Calculated properties

Within GGA-PBEsol, CdK2H4 (I4/mmm, tetragonal) is found to have a frequency of the lowest Γ-point optical mode (negative values denote imaginary frequencies) of 107.7 cm^-1, an ε∞ (isotropic average) of 4.638, a static refractive index n(0) averaged over directions of 2.154 and a linear birefringence (e-ray index minus o-ray index) of -0.192.
Within rev-vdW-DF2, Zr2HfS5Te (P1, triclinic) (P1 site ordering, fraction of unlike pairs = 56%) is found to have a volume of 24.1 Å^3/atom.
NiPt2Ir3 (C2/m, monoclinic) was studied in MACE-MPA-0 (machine-learned potential), where its enthalpy of formation equals 0.04 eV atom⁻¹.
Sn4CuInNi2 (P-3m1, trigonal) was studied in GGA-PBEsol, where its enthalpy of formation equals -0.16 eV atom⁻¹.